Computed values

Within RPBE on rescaled r2SCAN geometries, B_i diffusion in Ru (space group P6_3/mmc) (remark: the same calculation in r2SCAN missed its lab check on diffusivities) is found to have a migration barrier for diffusion along [001] (without zero-point energy) of 1.67 eV and a migration barrier for diffusion along [001] (with zero-point energy from r2SCAN) of 1.65 eV.

Within r²SCAN, Br migration by the interstitial mechanism in CuAl2 (space group I4/mcm) (remark: not checked against measurements; the small cell strains the interstitial, raising its energy; the small cell strains the saddle, raising its energy; the whole cell distorts at a saddle, so it may depend much on the cell's size; one hop wasn't confirmed by a DFT saddle, so a barrier may be higher) is found to have a migration barrier for diffusion along [001] (without zero-point energy) of 1.31 eV and a migration barrier for diffusion along [001] (with zero-point energy) of 1.29 eV.

H_i diffusion in N1 Ta1 (space group P-62m) was studied in r2SCAN+rVV10 on rescaled r2SCAN geometries (remark: not checked against measurements), where its migration barrier for diffusion along [001] (without zero-point energy) equals 2.42 eV and its migration barrier for diffusion along [001] (with zero-point energy from r2SCAN) equals 2.39 eV.